Calculated properties

We ran PBE+D3(BJ) on a 2D form of BeSiCS (bilayer, one layer rotated by 180°, S directly above C) (remark: doubtful) and found that its E$_{vac}$ − E$_{F}$ is 4.88 eV.
We ran PBE+D3(BJ) on a 2D form of titanium ditelluride (2L, parallel orientation, Te eclipsing Te) and found that its E$_{vac}$ − E$_{F}$ is 4.79 eV.
We ran PBE+D3(BJ) on a 2D form of HfSeTe (two monolayers in the same orientation, tellurium above selenium) (remark: doubtful) and found that its E$_{vac}$ − E$_{F}$ is 4.84 eV.
When a sheet of TiSe2 (two layers, parallel, Se over Ti) is calculated with optB88-vdW, the E$_{vac}$ − E$_{F}$ is 5.68 eV.
When a sheet of SnTe2 (two layers, parallel, Te over a deeper Te) is calculated with PBE+D3(BJ), the E$_{vac}$ − E$_{F}$ is 4.91 eV.
When a 2D form of VSSe is calculated with rSCAN (remark: doubtful), the E$_{vac}$ − E$_{F}$ is 5.62 eV.
When a 2D form of niobium diselenide is calculated with rev-vdW-DF2, the E$_{vac}$ − E$_{F}$ is 5.73 eV.
We ran DFT-PBE on a sheet of HfSTe (two layers, parallel, S over Te) (remark: doubtful) and found that its E$_{vac}$ − E$_{F}$ is 4.71 eV.
We ran WC on a 2D form of PtTe (bilayer, one layer rotated by 180°, Te directly above Te) and found that its E$_{vac}$ − E$_{F}$ is 4.61 eV.
We ran DFT-PBEsol on a 2D form of indium zinc sulfide (bilayer, one layer rotated by 180°, S over deeper-lying S) (remark: doubtful) and found that its E$_{vac}$ − E$_{F}$ is 6.87 eV.
When a 2D form of vanadium disulfide (bilayer, one layer rotated by 180°, S directly above V) is calculated with DFT-r2SCAN, the E$_{vac}$ − E$_{F}$ is 5.93 eV.
When a 2D form of diindium tritelluride (two monolayers in the same orientation, tellurium above indium) is calculated with PBE+D3(BJ), the E$_{vac}$ − E$_{F}$ is 5.28 eV.
When a sheet of YInCl2 (two layers, turned 180°, Cl over Cl) is calculated with PBE+D3(BJ) (remark: doubtful), the E$_{vac}$ − E$_{F}$ is 4.59 eV.
When a 2D form of PbGeSe$_{2}$Te (bilayer, one layer rotated by 180°, Se directly above Te) is calculated with rVV10 (remark: doubtful), the E$_{vac}$ − E$_{F}$ is 5.83 eV.
We ran rev-vdW-DF2 on a 2D form of CdSiSeTe$_{2}$ (two monolayers in the same orientation, tellurium above silicon) (remark: doubtful) and found that its E$_{vac}$ − E$_{F}$ is 4.75 eV.
We ran DFT (LDA) on a 2D form of ZrSeTe (bilayer, one layer rotated by 180°, Se directly above Se) (remark: doubtful) and found that its E$_{vac}$ − E$_{F}$ is 5.11 eV.
When a 2D form of cobalt dioxide (bilayer, one layer rotated by 180°, O directly above O) is calculated with PBE+D3(BJ), the E$_{vac}$ − E$_{F}$ is 7.68 eV.
We ran DFT-PBE on a 2D form of Bi$_{3}$N$_{4}$ and found that its E$_{vac}$ − E$_{F}$ is 6.27 eV.
When a 2D form of zirconium ditelluride (two monolayers in the same orientation, tellurium above zirconium) is calculated with PBE+D3(BJ), the E$_{vac}$ − E$_{F}$ is 4.86 eV.
When a 2D form of tantalum(IV) sulfide (two monolayers stacked with a 180° twist, sulfur over hollow sites) is calculated with rev-vdW-DF2, the E$_{vac}$ − E$_{F}$ is 6.16 eV.
We ran rev-vdW-DF2 on a 2D form of CrPI (untwisted bilayer, P facing a hollow of the other layer) (remark: doubtful) and found that its E$_{vac}$ − E$_{F}$ is 4.60 eV.
We ran revPBE+D3(BJ) on a 2D form of B$_{2}$S$_{2}$Te (2L, parallel orientation, S eclipsing S) and found that its E$_{vac}$ − E$_{F}$ is 3.61 eV.
When a 2D form of TlGaSeTe (untwisted bilayer, Te facing a hollow of the other layer) is calculated with DFT (LDA) (remark: doubtful), the E$_{vac}$ − E$_{F}$ is 4.66 eV.
When a 2D form of ScSbSe$_{2}$Te (bilayer, one layer rotated by 180°, Te directly above Se) is calculated with DFT (LDA) (remark: doubtful), the E$_{vac}$ − E$_{F}$ is 3.97 eV.